Simulation summary

1. Zr7TaO16 (P1, no. 1): r2SCAN meta-GGA atomic volume 11.3 Å3/atom
2. CuZn2InS4 (I-4, no. 82): HSE06 hybrid DFT calculated E_gap 2.03 eV
3. DyPt4In4 (11-20) surface (P63/mmc, no. 194): r2SCAN meta-GGA work function 4.35 eV
4. RbWOBr4 (C2/m): r2SCAN+rVV10 site magnetic moment (max.) 0.40 μB, spontaneous magnetization 0.00 T, E(lowest non-FM order) − E(FM) -2 meV per magnetic atom
5. AgInSeS (Cc, no. 9): r2SCAN+rVV10 modulus of rigidity (G) 13 GPa, E 36 GPa
6. Ag4MgZn7In4Te16 (I-4, no. 82): HSEsol atomic volume 30.6 Å3/atom
7. Zn3Mo2O9 (P21/m, no. 11): DFT (PBEsol) ΔEf -1.78 eV/atom
8. NdFeO3 perovskite: HSE06 hybrid DFT (remark: 4f levels left out) calculated minimum direct band gap 3.62 eV [experiment: optical gap = 2.06 eV (orthorhombic)]
9. Co3GaN (3 1 0) surface (Pm-3m, no. 221): r2SCAN meta-GGA surface energy per unit area 1.61 J/m2
10. La2Ni4GeSb3 (1 0 1) surface (P4mm, no. 99), non-spin-polarized: r2SCAN meta-GGA surface energy per unit area 1.06 J/m2
11. AgScSe2 (P-3m1, no. 164): HSE06 hybrid DFT magnetization M 0.00 μB per atom
12. La3Pt8Au (R3m, no. 160): r2SCAN meta-GGA bulk elastic modulus 153 GPa